Simulation summary

According to r2SCAN+U, La2CoHfO6 [P21/c] (at T = 600 K) has a lattice thermal conductivity of 2.1 W/(m K), an isotopically pure lattice thermal conductivity of 2.1 W/(m K), a lattice thermal conductivity in 100 nm grains of 1.8 W/(m K), a lattice thermal diffusivity of 0.72 mm²/s, an isochoric heat capacity of 2.96 MJ/(m³ K) and a heat capacity weighted anharmonic linewidth percent of frequency of 6.4.
According to r2SCAN+rVV10, BaPtAs [P213] has a rms displacement along one axis at 0 K (Ba) of 0.040 Å, a rms displacement along one axis at 0 K (Pt) of 0.035 Å and a rms displacement along one axis at 0 K (As) of 0.042 Å.
According to r2SCAN, Hg2CdZnS4 [I-42m] has a vibrational free energy (50 K) of 30 meV/atom, a vibrational free energy (100 K) of 23 meV/atom, a vibrational free energy (200 K) of -1 meV/atom, a vibrational free energy (298 K) of -36 meV/atom, a vibrational free energy (600 K) of -186 meV/atom and a vibrational free energy (1000 K) of -444 meV/atom.
At the r2SCAN+rVV10 level, GaSiTe3 [P-31m] (at 300 K) shows a lattice thermal conductivity (a) of 1.5 W/(m K), a lattice thermal conductivity (b) of 1.5 W/(m K) and a lattice thermal conductivity (c) of 0.73 W/(m K).
At the r2SCAN + spin-orbit coupling level, electrons in Ca3Ga4O9 [Cmm2] shows a Seebeck coefficient at 900 K (doping 1e+18 per cm³) of -513 μV/K, a Seebeck coefficient at 900 K (doping 1e+19 per cm³) of -317 μV/K and a Seebeck coefficient at 900 K (doping 1e+20 per cm³) of -139 μV/K.
At the r2SCAN + spin-orbit coupling level, CuPt-ordered InGaAs2 [R3m] (remark: The undoped crystal's own electrons and holes change the coefficient by 10 μV/K or more up to 10¹⁸ per cm³ at 300 K, up to 10¹⁹ at 600 K and up to 10¹⁹ at 900 K, and the second set's often at heavier doping and lower temperature too. Those values, of which some even have their sign reversed, hang on the gap, and on giving electrons and holes the same relaxation time. r2SCAN usually makes a gap too narrow. HSE06 gives these bands a gap of 0.38 eV) shows a undoped conductivity over relaxation time (300 K) of 0.11 ×10¹⁸ per Ω m s, a undoped conductivity over relaxation time (600 K) of 0.62 ×10¹⁸ per Ω m s and a undoped conductivity over relaxation time (900 K) of 1.5 ×10¹⁸ per Ω m s.
According to r2SCAN, DyAu2Si2 [I4/mmm] has a root mean square Fermi speed of 0.86 ×10⁶ m/s, a coupling weighted logarithmic mean phonon energy of 12 meV, a coupling weighted root mean square phonon energy of 19 meV, a lambda times mean square phonon energy of 150 meV², a phonon energy below which half of lambda lies of 9.8 meV and a highest phonon energy of 61 meV.
At the r2SCAN + spin-orbit coupling level, P2TeSe6 [R3] (remark: The undoped crystal's own electrons and holes change the coefficient by 10 μV/K or more up to 10¹⁸ per cm³ at 900 K, and the second set's often at heavier doping and lower temperature too. Those values hang on the gap, and on giving electrons and holes the same relaxation time. r2SCAN usually makes a gap too narrow. HSE06 gives these bands a gap of 1.58 eV) shows a undoped conductivity over relaxation time (600 K) of 4.1e-05 ×10¹⁸ per Ω m s and a undoped conductivity over relaxation time (900 K) of 0.0043 ×10¹⁸ per Ω m s.
According to r2SCAN, La11Y5O24 [C2] has an electron Frohlich coupling of 2.24, an electron polaron binding of 153 meV, an electron polaron mass of 1.0 m_e, a hole Frohlich coupling of 3.61, a hole polaron binding of 252 meV and a hole polaron mass of 3.9 m_e.
At the r2SCAN level, CsNaSi2O5 [Pna21] shows a spontaneous polarisation of 0.0 μC/cm², a switching barrier upper bound of 24.2 meV/atom, a polar well depth upper bound of 0.4 meV/atom and a non-polar reference's energy above the crystal of 0.4 meV/atom.
At the r2SCAN + spin-orbit coupling level, free carriers (electrons) in RbPO3 [P21/c] shows a Seebeck coefficient at 900 K (doping 1e+18 per cm³) of -544 μV/K, a Seebeck coefficient at 900 K (doping 1e+19 per cm³) of -347 μV/K and a Seebeck coefficient at 900 K (doping 1e+20 per cm³) of -163 μV/K.
According to r2SCAN, In3O3(PO4) [R3m] has an isochoric specific heat at 298 K of 0.405 J/(g K).
At the r2SCAN level, Y2CSe [R-3m] shows a mean phonon frequency of 212 cm-1, a Debye temperature of the mean phonon frequency of 408 K, a widest phonon gap of 0 cm-1, a zero point energy of 39.5 meV/atom and an isochoric specific heat at 298 K of 0.335 J/(g K).
At the r2SCAN level, Lu4Zr3O12 [P-1] (at T = 300 K) shows a lattice thermal conductivity of 4.9 W/(m K), an isotopically pure lattice thermal conductivity of 5.0 W/(m K), a lattice thermal conductivity in 100 nm grains of 3.2 W/(m K), a lattice thermal diffusivity of 1.9 mm²/s, an isochoric heat capacity of 2.55 MJ/(m³ K) and a heat capacity weighted anharmonic linewidth percent of frequency of 2.4.
According to r2SCAN+rVV10, Zr3TiS8 [R-3m] (at T = 300 K) has a frequency below which heat is carried in 100 nm grains (50%) of 57 cm-1 and a frequency below which heat is carried in 100 nm grains (90%) of 142 cm-1.
At the HSE06 + spin-orbit coupling level, free carriers (electrons) in fluorite-type RaF2 shows a Seebeck coefficient at 900 K (doping 1e+18 per cm³) of -526 μV/K, a Seebeck coefficient at 900 K (doping 1e+19 per cm³) of -330 μV/K and a Seebeck coefficient at 900 K (doping 1e+20 per cm³) of -149 μV/K.
At the r2SCAN level, MgPdO3 [R3c] shows a rms displacement at 298 K (Mg, c) of 0.070 Å, a rms displacement at 298 K (Mg, perpendicular to c) of 0.066 Å, a rms displacement at 298 K (Pd, c) of 0.050 Å, a rms displacement at 298 K (Pd, perpendicular to c) of 0.049 Å, a rms displacement at 298 K (O, c) of 0.069 Å and a rms displacement at 298 K (O, perpendicular to c) of 0.065 Å.
According to r2SCAN, DyBi2O4I [P4/mmm] (at 600 K) has a lattice thermal conductivity within one 100 nm grain (a) of 3.1 W/(m K), a lattice thermal conductivity within one 100 nm grain (b) of 3.1 W/(m K) and a lattice thermal conductivity within one 100 nm grain (c) of 0.57 W/(m K).
According to r2SCAN, LaPaN2Te [I4mm] (at T = 300 K) has a frequency below which heat is carried (50%) of 74 cm-1 and a frequency below which heat is carried (90%) of 406 cm-1.
According to r2SCAN, BaIn2F8 [C2/m] has a rms displacement at 298 K (F, a) of 0.105 Å, a rms displacement at 298 K (F, b) of 0.097 Å and a rms displacement at 298 K (F, c) of 0.100 Å.
According to r2SCAN, YWN3 [Cmcm] has a mean phonon frequency (Y) of 175 cm-1, a mean phonon frequency (W) of 194 cm-1 and a mean phonon frequency (N) of 532 cm-1.
According to r2SCAN, Y3CuGeS7 [P63] (remark: signs depend on the cell's orientation) has a piezoelectric strain coefficient (d14) of 1.8 pC/N, a piezoelectric strain coefficient (d15) of 6.3 pC/N, a piezoelectric strain coefficient (d31) of 23.1 pC/N and a piezoelectric strain coefficient (d33) of -66.9 pC/N.
According to HSE06 + spin-orbit coupling, free carriers (electrons) in TlBS3 [P21/c] has a Seebeck coefficient at 600 K (doping 1e+18 per cm³) of -626 μV/K, a Seebeck coefficient at 600 K (doping 1e+19 per cm³) of -428 μV/K, a Seebeck coefficient at 600 K (doping 1e+20 per cm³) of -240 μV/K and a Seebeck coefficient at 600 K (doping 1e+21 per cm³) of -94 μV/K.
At the r2SCAN level, beta-NaFeO2-type MgSnN2 shows an electronic permittivity of 5.51, an ionic permittivity of 4.04, a refractive index of 2.35, a birefringence of 0.076, a reflectance below the gap of 0.162 and an electronic polarisability of 7.99 Å³ per formula unit.